Simulation summary

DFT-PBEsol run on alpha-cristobalite SiO₂ (101) surface carrying 4.9 × 10¹⁴ single silanols/cm², band of the wag of NH2 bonded to Hf (one mode per cell) at the reacting site after the step O-HfBr3* + NH3 → O-HfBr2(NH2)* + HBr (earlier: HfBr4 binds at O-H and loses Br as HBr), slab model with a cell area of 1.6 nm² (remark: such values missed their lab check in r2SCAN+rVV10; another conformer than in r2SCAN+rVV10; the product may have lower forms; less sure, as it couples to atoms that were held) finished: harmonic frequency ω = 528 cm⁻¹